Calculated properties

Calculations on an O atom (in C5H14OSbSeSi; bonded to C and Sb; accepting an H bond from O) of the adsorbed product of the step O-Sb(OEt)2* + Se(SiMe3)2 → O-Sb(OEt)(Se(SiMe3))* + SiMe3(OEt) (earlier: Sb(OEt)3 binds at O-H and loses OEt as EtOH) on hydroxylated α-cristobalite SiO$_{2}$(101) (single silanols, 4.9 OH/nm²) (θ = 0.61 nm⁻²) with HSE06 ΔSCF on r²SCAN+rVV10 geometries (remark: its lab check passed, but had no case like this; the product may have lower forms; less sure, as electrons probably drifted into a level that the hole pulls down) yield an O 1s binding energy (referenced to the vacuum level of the adsorbate-free surface, calibrated to one measured line) of 537.11 eV and an O 1s relative binding energy (substrate line set to zero) of -0.84 eV.

With HSE06, we obtain for N-for-Si substitution near the SiO$_{2}$/Si(001) interface (2.9 Å into the Si from interface 2, at a site bonded to 4 Si) (remark: one site in one model; this method missed its lab check) a vertical charge transition level above the Si VBM (charge 0 → -1) of 1.12 eV, a reorganisation energy released in charge state -1 after vertical charge transition from 0 of 0.26 eV, a vertical charge transition level above the Si VBM (charge -1 → 0) of 0.54 eV, a reorganisation energy released in charge state 0 after vertical charge transition from -1 of 0.32 eV and a ΔQ = (Σ m$_{i}$ ΔR_i²)^½ between charge states 0 and -1 of 2.3 amu^½ Å.

With RPA@PBEsol//r²SCAN+rVV10, we obtain for the reaction 1/2 H2(g) → H(surface) on InP(110) slab, initially bare, with H surface coverage of 10.9 atoms per square nanometre (in-plane supercell area: 1.47 nm2) (remark: r2SCAN+rVV10 missed its lab check on metals; a rebuilt layer, which a real surface needn't reach) a mean ΔE$_{rxn}$ from zero up to this coverage of -0.02 eV.

With harmonic transition-state theory on RPBE//rev-vdW-DF2, we obtain for dissociation of adsorbed Co(cyclo[C(CHCH$_{3}$)CHCHCHCH]) into Co* and cyclo[C(CHCH$_{3}$)CHCHCHCH]* on Co(0001) (remark: an adsorbate's ring lies on the surface, and has nearly left its metal) a 200 °C forward rate constant, log10(k/s⁻¹) of 8.7, a 300 °C forward rate constant, log10(k/s⁻¹) of 9.3 and a 400 °C forward rate constant, log10(k/s⁻¹) of 9.8.

With LC-ωPBE-D3(BJ)/SMD//B3LYP-D4, we obtain for the reaction of Sn(OH)$_{3}$(OSnF(OH)$_{2}$) with HCl in water to yield SnFCl(OH)$_{2}$ and Sn(OH)$_{4}$ (1 molar in pure water, molecules treated as undissociated, explicit solvent omitted) (remark: checked against only a few measurements) a ΔG of reaction (25 °C) of -56.6 kJ/mol.

With r²SCAN + T-matrix and Boltzmann transport, we obtain for Gd at a substitutional site in cubic diamond (carbon) (charge-neutral paramagnetic centers with 1 unpaired electron, N$_{def}$ = 1×10^20 cm^-3) (remark: this method missed its lab check; leaves out scattering by the defect's spin or reorientation; the force constants are rough; its structure depends on the supercell's size) a mode-averaged phonon scattering rate at 4 THz due solely to defect-induced mass disorder of 15 ns⁻¹, a mode-averaged phonon scattering rate at 6 THz due solely to defect-induced mass disorder of 690 ns⁻¹, a mode-averaged phonon scattering rate at 8 THz due solely to defect-induced mass disorder of 390 ns⁻¹, a mode-averaged phonon scattering rate at 12 THz due solely to defect-induced mass disorder of 83 ns⁻¹, a mode-averaged phonon scattering rate at 16 THz due solely to defect-induced mass disorder of 56 ns⁻¹ and a mode-averaged phonon scattering rate at 24 THz due solely to defect-induced mass disorder of 76 ns⁻¹.

Calculations on the F-Ge pair (F$_\text{O}$–Ge$_\text{La}$) in hexagonal lanthanum oxide (P$\bar{3}$m1) (charge -1, spin 1/2, on the O site with 4 La at a mean 2.39 Å, about C1 symmetry, nucleus: O with 1 Ge at 1.99 Å and 5 La at 2.63 to 2.96 Å, 1.99 Å from the atom with the most spin) with r²SCAN on HSE06 geometries (remark: this charge is never the stable one; in a test radical the isotropic part was over 25% off the all-electron value) yield a ¹⁷O isotropic hyperfine coupling constant of -10.1 MHz and an A$_{dip}$(¹⁷O) (A∥ = A$_{iso}$ + 2A_dip) of -6.49 MHz.

With r²SCAN+rVV10 on rev-vdW-DF2 geometries, we obtain for an ordered monolayer of the amine C6H7N (R-NH2 → RNH2*, R = phenyl) on bare Ni(111) surface (molecules packed at 4.81 per nm², 2 to a cell) (remark: not checked against measurements) a per-molecule reaction energy ΔE$_{r}$ (from the uncoated surface and gaseous reactant, ΔE$_{r}$ < 0 favorable) of -0.95 eV and a substrate work function before coating of 5.03 eV.

With HSE06 ΔSCF on r²SCAN+rVV10 geometries, we obtain for a C atom (in C9H24HfN3; bonded to 3 H and C; one of 3 alike) of the adsorbed product of the step O-H* + Hf(NEtMe)4 → O-Hf(NEtMe)3* + HNEtMe on hydroxylated α-Al2O3(0001), with 5.1 terminal OH and 5.1 bridging OH per nm² (coverage 0.73 per nm²) (remark: not checked against measurements; the product may have lower forms) a C 1s binding energy shift relative to C bonded to 3 H and one C in gas-phase Hf(NEtMe)4 of -0.40 eV.

Calculations on a surface Ir atom (bonded to 9 Ir, and to Ru of the adsorbate; level with the adsorbate-free surface's top heavy atom; one of 3 alike) beside intact adsorbed RuCp2 on clean Ir(111) surface (θ = 0.98 nm⁻²) with RPBE ΔSCF on r²SCAN+rVV10 geometries (remark: its lab check passed, but had no case like this; partly dissociated, with a bond stretched by over 18%; at best metastable, as a reacted form is lower) yield an Ir 4f7/2 core-level binding energy relative to E$_{F}$ (calibrated against one experimental peak) of 60.48 eV and an Ir 4f7/2 relative binding energy (substrate line set to zero) of -0.33 eV.

Calculations on S diffusion toward the bulk at the Ti(0001) surface (S areal density 1.9 nm⁻², from the energetically preferred site in the top 2.15 Å to that 2.15–4.3 Å below the surface) with rev-vdW-DF2 + harmonic transition-state theory (remark: not checked against measurements; magnetic, but relaxed without spin) yield a base-10 logarithm of the rate constant in s⁻¹ at 200 °C of -1.4, a base-10 logarithm of the rate constant in s⁻¹ at 300 °C of 1.1 and a base-10 logarithm of the rate constant in s⁻¹ at 400 °C of 2.8.

With transition-state theory on rev-vdW-DF2//r²SCAN+rVV10, we obtain for the etch step *Ga + *OH + HBr(g) → *Ga-Br + H2O(g) (HBr turning OH into H2O) on GaN(0001) with every outermost Ga singly capped (OH:H$_{2}$O = 3:1) (in-plane supercell area: 1.05 nm2) (remark: not checked against measurements; a higher saddle may lie on the way; other bonds change too; the polar slab has an unscreened field; the products lie above the transition state; the saddle covers only a later part of the step; the saddle may be that of another motion; the surface is metastable, as it has a lower form) a log10 of the pseudo-first-order rate constant in s⁻¹ per free site, from the gas at 1 Torr and 600 °C of 3.4, a log10(k/s⁻¹) from the start of the reaction path at 25 °C of 7.2, a log10(k/s⁻¹) from the start of the reaction path at 250 °C of 9.3 and a log10(k/s⁻¹) from the start of the reaction path at 600 °C of 10.5.

Calculations on the W-H pair (W$_\text{Hf}$–H$_\text{i}$) in ordered Hf$_{0.5}$Zr$_{0.5}$O$_{2}$ (Pc) (polar orthorhombic phase, alternating Hf/Zr (001) layers, charge state -2, S = 1/2, approximately C1 symmetry) with r²SCAN on HSE06 geometries yield a spin population summed over all H atoms of 0.03 electrons, a spin population summed over all Hf atoms of 0.00 electrons, a spin population summed over all O atoms of 0.18 electrons, a spin population summed over all W atoms of 0.77 electrons and a spin population summed over all Zr atoms of 0.02 electrons.

With r2SCAN, we obtain for the Si-vacancy pair (Si$_\text{Ga}$–Va$_\text{Ga}$) in zincblende gallium arsenide (charge 0, Cs symmetry, local vibrational mode: the 2nd highest of 3) (remark: the ground state's spin is unsure) an ω$_{harm}$ of 361 1/cm, a harmonic vibrational frequency (64-site supercell, single k-point) of 365 1/cm and a harmonic vibrational frequency with silicon-30 substituted for the defect's silicon-28 atom of 351 1/cm.

Calculations on an O atom (bonded to 1 In and 2 Ga; 2.72 Å from the defect) at an O vacancy holding one H (charge -1; as H on metal; the missing O was bonded to 1 In and 3 Ga; nearest metals Ga at 1.4 Å, Ga at 2.0 Å, Ga at 2.3 Å, In at 3.1 Å and Ga at 3.3 Å) in amorphous indium gallium oxide with an atomic In:Ga ratio of 1:2 with r2SCAN (remark: not checked against measurements; a learned potential made the glass; metals trap two of the electrons, and in HSE06 such forms are almost never as stable as charge +1; without the cell's charged background, about 0.2 eV higher per unit of positive charge; with the core hole its sign may differ) yield an initial-state O 1s core-level binding energy shift relative to the O average in the defect-free film of -0.20 eV and an initial-state contribution to the O 1s binding energy shift, referenced to the same atom with no defect present of 0.34 eV.

With r2SCAN, we obtain for a threefold-coordinated Ga atom with one dangling bond and three N neighbours, near the interface between SiO$_{2}$ and the polar faces of GaN (0.7 Å into the GaN from interface 1, the Ga face, (0001), of GaN against SiO2, total charge 0, reaction: Ga• + NH3 → Ga-NH2 + H) (remark: one path at one site in one model; the released atom ends up bonded, not free; only one step of a longer route, starting from an intermediate; only H's modes are counted, with one too many at the saddle; not checked against measurements) a ZPE correction to the forward barrier (H) of -0.191 eV, a ZPE correction to the forward barrier (D) of -0.135 eV, a ΔZPE of the reverse barrier with hydrogen of -0.057 eV, a ZPE correction to the reverse activation energy (D) of -0.040 eV, a ΔZPE of reaction for H of -0.134 eV and a zero-point energy correction to the reaction energy, with deuterium of -0.095 eV.

With rev-vdW-DF2, we obtain for an ordered monolayer of the phosphonic acid C4H11O3P (R-PO(OH)2 → RPO3H* + ½ H2, R = butyl) on uncoated NiAl(110) substrate (molecules packed at 3.46 per nm², 2 to a cell) (remark: this kind of calculation missed its lab check; such changes were mostly too negative) a work function shift relative to the uncoated surface of -1.72 eV.

With r2SCAN, we obtain for Mg-site B in rocksalt magnesium oxide (charge 0, C3v symmetry, local vibrational mode: the 2nd highest of 2, 2-fold degenerate) a kinetic energy distribution (KED) fraction for the B atom in the defect of 0.55, a KE(O)/KE(mode) for O at 1.55 Å from defect B (maximum over 3 such atoms) of 0.07, a proportion of the vibrational mode's kinetic energy carried by an O neighbour 1.55 Å away from the B of the defect (2nd greatest share of 3 such neighbours) of 0.06 and a fraction of the mode's kinetic energy on an O atom 1.55 Å from the defect's B (3rd largest fraction among 3 such atoms) of 0.06.

Calculations on a Ga atom (bonded to 4 O; 3.52 Å from the defect) at an O vacancy (charge 0; the missing O was bonded to 2 Ga and 1 Zn; nearest metals Ga at 0.9 Å, Ga at 2.0 Å, Zn at 2.2 Å, Zn at 2.9 Å and Ga at 3.2 Å) in amorphous In-Ga-Zn-O (In:Ga:Zn = 2:3:1) with HSE06 on r²SCAN geometries (remark: such values missed their lab check; a learned potential made the glass; includes a lasting rearrangement of the glass) yield a ⁷¹Ga quadrupolar coupling constant C_Q of 19.5 MHz.

With r²SCAN+rVV10, we obtain for the band of the symmetric Mo-C stretch of CH3 bonded to three Mo (one mode per cell) at the reacting site after the step AlMe3 → AlMe2* + Me* on clean Mo(110) surface (slab model with a cell area of 1.1 nm²) (remark: not checked against measurements; the product may have lower forms) an out-of-plane IR intensity per cell of 0.2 km/mol.

With PBEsol, we obtain for the band of the O-H stretch of OH bonded to two Hf (one mode per cell) at the reacting site before the step O-MoF5* + H2O → O-MoF4(OH)* + HF (earlier: MoF6 binds at O-H and loses F as HF) on OH-covered monoclinic HfO$_{2}$($\bar{1}$11) (2.3 terminal OH nm⁻², 2.3 bridging OH nm⁻²) (slab model with a cell area of 1.3 nm²) (remark: not checked against measurements; other bonds also changed, which the equation doesn't show; rough, from few k-points) an in-plane infrared intensity I$_{x}$ + I$_{y}$ per cell of 4.1 km/mol.

With r²SCAN+rVV10 with PBEsol's Born charges and ε∞, we obtain for perovskite BaTiO3 with 4 Sr for Ba and 4 Hf for Ti in 8 formula units (one quasi-random cell, stress-free, space group P1, pseudocubic axes a ≤ b ≤ c, single domain at 0 K and fixed strain) (remark: this method missed its lab check; the cell is polar, so this may be a frozen ferroelectric's response) a lowest principal value of the static dielectric constant κ of 46.1, a second-largest principal static dielectric constant of 54.0 and a maximum principal static relative permittivity of 57.4.

With HSE06 ΔSCF on r²SCAN+rVV10 geometries, we obtain for a surface O atom (bonded to H and 2 Zn; accepting an H bond from O; 0.2 Å above the adsorbate-free surface's top heavy atom) beside the adsorbed product of the step O-H* + In(NMe2)3 → O-In(NMe2)2* + HNMe2 on (0001) face of wurtzite-structure ZnO after hydroxylation, carrying 5.6 OH bridges per nm² (θ = 0.92 nm⁻²) (remark: its lab check passed, but had no case like this; the slab has an unscreened polarization field; the slab's own field lowers the top's lines by roughly 0.2 eV against the substrate's; the product may have lower forms; less sure, as electrons probably drifted into a level that the hole pulls down) an O 1s binding energy (referenced to the vacuum level of the adsorbate-free surface, calibrated to one measured line) of 534.56 eV and an O 1s relative binding energy (substrate line set to zero) of 1.45 eV.

Calculations on a Cl atom (bonded to N of the surface) of reacted ClF3 (split into Cl (on N) and 3 × F (on Si)) on bare β-Si3N4(0001) (coverage 0.67 per nm²) with r²SCAN on r²SCAN+rVV10 geometries (remark: the surface is metastable, as it has a lower form; other products may be lower) yield a Q$_{Bader}$ of Cl (ground state) of 0.03 e.

With r²SCAN+rVV10, we obtain for a neutral S atom on N's site in clean InN(10$\bar{1}$0) surface (1.61 nm² simulation cell) a mean bond distance from S in the top atomic layer to neighbouring host atoms of 2.52 Å, an average bond distance ⟨r⟩ to the surrounding host atoms for S in the second atomic plane of 2.54 Å, a bond length averaged over all bonds from a third-atomic-layer S atom to the host lattice of 2.53 Å, an average S–host bond length in the fourth layer of 2.50 Å and a mean distance from sulfur in the sixth atomic layer to its bonded host neighbours of 2.49 Å.

With HSE06+rVV10 on r²SCAN+rVV10 geometries, we obtain for single Sc atom on freestanding 1T-HfS$_{2}$ monolayer with two S vacancies at nearest sites on opposite faces (adsorbed state, 46-atom supercell of the sheet) an energy of the highest occupied state referenced to the atom-side vacuum level of -4.44 eV and an E$_{LUMO}$ − E$_{vac}$ (atom side) of -4.01 eV.

With r²SCAN+rVV10, we obtain for the band of the antisymmetric Hf-N stretch of NH2 bonded to Hf (2 modes per cell) at the reacting site before the step N-H* + N-Hf(NH2)3* → (N)2Hf(NH2)2* + NH3 (earlier: HfCl4 binds at N-H and loses Cl as HCl, then NH3 replaces the grafted group's Cl with NH2, releasing HCl (three times)) on AlN(10$\bar{1}$0) slab with a single H adsorbed on every top-layer N and a single NH$_{2}$ on every top-layer Al (slab model with a cell area of 0.9 nm²) (remark: less sure, as it couples to atoms that were held) an intensity-weighted average harmonic wavenumber of 538 1/cm and a vibrational wavenumber in the harmonic approximation with hydrogen exchanged for deuterium of 448 1/cm.

Calculations on an O atom (bonded to 1 In and 3 Zn; 2.78 Å from the defect) at an O vacancy (charge +2; the missing O was bonded to 1 In and 3 Zn; nearest metals Zn at 1.8 Å, Zn at 2.0 Å, Zn at 2.2 Å, In at 2.4 Å and Ga at 3.5 Å) in amorphous In-Ga-Zn-O (In:Ga:Zn = 1:1:4) with r2SCAN (remark: not checked against measurements; a learned potential made the glass; without the cell's charged background, about 0.2 eV higher per unit of positive charge; with the core hole its sign may differ) yield an initial-state O 1s core-level binding energy shift relative to the O average in the defect-free film of -0.18 eV and an initial-state contribution to the O 1s binding energy shift, referenced to the same atom with no defect present of 0.10 eV.

With LAK on r²SCAN geometries, we obtain for an O atom (bonded to 3 In and 1 Zn; 3.77 Å from the defect) at an O vacancy holding one H (charge +1; as H on metal; the missing O was bonded to 2 In and 2 Zn; nearest metals Zn at 1.9 Å, Zn at 1.9 Å, In at 2.1 Å, In at 2.5 Å and Zn at 3.7 Å) in amorphous In-Ga-Zn oxide (In:Ga:Zn = 3:1:1) (remark: such values missed their lab check; a learned potential made the glass) a C_Q(¹⁷O) of -1.49 MHz.

With RPBE on r²SCAN geometries, we obtain for Ti on Si's site in NbSi2 (P6222) (remark: not checked against measurements) a dissolution energy of Ti with elemental bulk Ti and Si as reference states of 0.98 eV.

With r2SCAN, we obtain for Ta diffusion along the Σ5 (001) twist grain boundary in fcc Rh (remark: this method missed its lab check; may depend on the cell's width) an activation energy for migration of the Ta interstitial or interstitialcy along [310] of 1.14 eV and an activation energy for migration of the Ta interstitial or interstitialcy along [$\bar{1}$30] of 1.16 eV.

Calculations on the decomposition of surface-bound HCOOH to surface-bound COOH and H on Ru(0001) with 5.9 coadsorbed O atoms per nm² (periodic surface cell of 1.02 square nanometres) with harmonic transition-state theory on RPBE//rev-vdW-DF2 (remark: the barrier may be too high, as the path starts above the reactants' lowest state; any barrier to entering the layer is left out) yield a common logarithm of the reaction probability per surface collision from the gas phase at 300 °C, layer blocking not included of -11.6.